r²SCAN+rVV10 run on polar orthorhombic (Pca21) ZrO2 with Gd on 6.25% of the cation sites and compensating vacancies on 1.56% of the O sites, (001) film, biaxial strain ε = -2%, one Zr30Gd2O63 quasirandom cell, lowest-lying unconstrained +P to −P path found, 32 f.u. (remark: 4f levels left out) finished: volume per cation site (at the transition state) = 33.45 Å³, theoretical band gap (at the transition state) = 4.3 eV
r²SCAN+rVV10 run on ZrO2:Ga (12.5 cat%) in the monoclinic P21/c phase with compensating V_O on 3.12% of sites, +2% biaxial strain relative to the polar phase's (001) plane, lowest-energy orientation for this phase, one Zr28Ga4O62 SQS cell finished: volume per cation site = 34.71 Å³, mean in-plane stress (positive if tensile) = 1.2 GPa
r²SCAN+rVV10 run on Y- and Nb-codoped o-ZrO2 (Pca2₁), Y at 6.25% and Nb at 6.25% of the cation sublattice, (001) film, ε_xx = ε_yy = 0%, single SQS cell (Zr28Y2Nb2O64) finished: volume per cation site = 34.04 Å³, mean polar displacement of the anions from their fluorite sites = 0.284 Å, mean in-plane stress (positive if tensile) = 0.0 GPa
r²SCAN+rVV10 run on zinc- and zirconium-codoped wurtzite AlN, with 25% and 25% of cation sites occupied, respectively, stress-free, Al24Zn12Zr12N48 SQS supercell, one configuration finished: volume per cation site = 23.70 Å³, c/a ratio = 1.540, mean internal parameter u = 0.3939
r²SCAN+rVV10 run on antipolar orthorhombic (Pbca) Hf0.5Zr0.5O2 with La on 6.25% of the cation sites and compensating vacancies on 1.56% of the O sites, clamped to the polar phase's (111) plane at -1% biaxial strain, in its own lowest orientation, one quasi-random Hf15Zr15La2O63 cell finished: volume per cation site = 33.54 Å³, mean in-plane stress (positive if tensile) = -3.9 GPa
r²SCAN+rVV10 run on layered hexagonal (held flat) GaN with B on 16.7% of the cation sites, clamped to the wurtzite phase's (0001) plane at -2% biaxial strain, one quasi-random Ga40B8N48 cell finished: volume per cation site = 22.41 Å³, c/a ratio = 1.900, mean in-plane stress (positive if tensile) = -14.3 GPa
r²SCAN+rVV10 run on zb-GaN:Ca,Ti with Ca on 4.17% and Ti on 4.17% of cation sites, stress-free, Ga44Ca2Ti2N48 SQS supercell, one configuration finished: volume per cation site = 23.14 Å³
r²SCAN+rVV10 run on ZrO2 in the polar orthorhombic Pca2_1 structure with Y replacing 12.5% and Si replacing 6.25% of the cations, charge-balanced by vacancies on 3.12% of the O sites, cell relaxed to zero stress, single Zr26Y4Si2O62 SQS, lowest-energy polarization inversion path found with no imposed uniformity, 32 f.u. finished: volume per cation site (at the transition state) = 33.94 Å³, theoretical band gap (at the transition state) = 3.8 eV
r²SCAN+rVV10 run on antipolar Pbca-HfO2 with 3.12% of the host cations replaced by lutetium and 3.12% by niobium, stress-free, Hf30LuNbO64 SQS supercell, one configuration finished: volume per cation site = 32.91 Å³
r²SCAN+rVV10 run on baddeleyite-type (P21/c) Hf0.5Zr0.5O2 with 1.56% of O sites left empty and no charge compensation of the vacancies, -2% biaxial strain relative to the polar phase's (111) plane, lowest-energy orientation for this phase, one Hf16Zr16O63 SQS cell (remark: the monoclinic phase is strongly distorted) finished: volume per cation site = 34.46 Å³, mean in-plane stress (positive if tensile) = -2.7 GPa
r²SCAN+rVV10 run on wurtzite AlN with Nd on 8.33% of the cation sites, stress-free, one quasi-random Al44Nd4N48 cell, uniform polarization reversal through the layered hexagonal structure (remark: 4f levels left out) finished: volume per cation site (at the transition state) = 21.04 Å³, c/a ratio (at the transition state) = 1.283, theoretical band gap (at the transition state) = 2.8 eV
r²SCAN+rVV10 run on polar orthorhombic (Pca21) Hf0.5Zr0.5O2 with Zn on 3.12% of the cation sites and compensating vacancies on 1.56% of the O sites, cell relaxed to zero stress, single Zr16Hf15ZnO63 SQS, lowest-energy polarization inversion path found with no imposed uniformity, 32 f.u. finished: volume per cation site (at the transition state) = 33.53 Å³, theoretical band gap (at the transition state) = 4.4 eV